Computed values

At the r2SCAN meta-GGA level, Mg$_4$HfIn$_7$ (P$\bar{3}$m1) shows a states at the Fermi level of 0.46 per eV per atom.
At the r2SCAN+U level, AgCuCo$_2$F$_8$ (Cmmm) shows a states at the Fermi level of 0.32 per eV per atom.
According to r2SCAN meta-GGA, MgPdSn$_2$ (P2$_1$/m) has a states at the Fermi level of 0.31 per eV per atom.
According to r2SCAN+rVV10, Cs$_2$Hg$_2$SnBr$_4$ (I4/mmm) has a states at the Fermi level of 0.030 per eV per atom.
At the r2SCAN+rVV10 level, Ag$_2$CdSnS$_4$ (Pm) shows a states at the Fermi level of 0.014 per eV per atom.
At the r2SCAN meta-GGA level, Sc$_2$AuGa (Fm$\bar{3}$m) shows a states at the Fermi level of 0.48 per eV per atom.
According to r2SCAN meta-GGA, NiAgSb$_4$ (P2$_1$/c) has a states at the Fermi level of 0.53 per eV per atom.
At the r2SCAN meta-GGA level, Na$_5$(CN$_2$)$_3$ (Im$\bar{3}$m) shows a states at the Fermi level of 0.36 per eV per atom.
At the r2SCAN meta-GGA level, LaGeF (Cmcm) shows a states at the Fermi level of 0.20 per eV per atom.
According to r2SCAN+rVV10, Sr$_2$CuZrSe$_5$ (Cmc2$_1$) has a states at the Fermi level of 0.38 per eV per atom.
At the r2SCAN meta-GGA level, GdAuIn (P$\bar{6}$2m) shows a states at the Fermi level of 0.37 per eV per atom.
According to r2SCAN meta-GGA, Sc$_2$Cu$_2$Ga (P4/mbm) has a states at the Fermi level of 0.70 per eV per atom.
At the r2SCAN meta-GGA level, Fe3Co5 (R-3m) shows a states at the Fermi level of 0.74 per eV per atom.
At the r2SCAN meta-GGA level, LaVOTe$_2$ (C2/m) shows a states at the Fermi level of 0.38 per eV per atom.
At the r2SCAN meta-GGA level, copper nickel tin sulfide (Cu$_2$NiSnS$_4$) (P1) shows a states at the Fermi level of 0.10 per eV per atom.
At the r2SCAN meta-GGA level, Fe$_2$CuZn (Cmm2) shows a states at the Fermi level of 0.39 per eV per atom.
According to r2SCAN meta-GGA, FeIr5 (P4/mmm) has a states at the Fermi level of 0.79 per eV per atom.
At the r2SCAN meta-GGA level, Sr$_3$Pd$_4$As$_4$ (Immm) shows a states at the Fermi level of 0.49 per eV per atom.
At the r2SCAN meta-GGA level, CrNi$_2$Rh$_3$ (Cmmm) shows a states at the Fermi level of 0.97 per eV per atom.
According to r2SCAN meta-GGA, Ni2IrInB (P4/mmm) has a states at the Fermi level of 0.43 per eV per atom.
According to r2SCAN+rVV10, Ag2Cl6F (C2/c) has a states at the Fermi level of 0.50 per eV per atom.
At the r2SCAN meta-GGA level, Ta$_4$Nb$_2$Mo (P$\bar{1}$) shows a states at the Fermi level of 1.09 per eV per atom.
According to r2SCAN meta-GGA, FePd4Ag2 (R-3m) has a states at the Fermi level of 0.61 per eV per atom.
According to r2SCAN meta-GGA, HfNiCuAl (P63mc) has a states at the Fermi level of 0.60 per eV per atom.